First-principles data

| compound | space group | functional | splitting between the top valence band and the next same-spin band [eV] |
|---|---|---|---|
| Li3Cr2VO6 | C2/m | r2SCAN+U | 0.05 |
| AuCaF6 | P-1, triclinic | DFT (r2SCAN) | 1.00 |